Simulation summary

Compound, Symmetry, Theory, ΔEf [eV per atom]
Ti₆MnCo, #139, r²SCAN, -0.09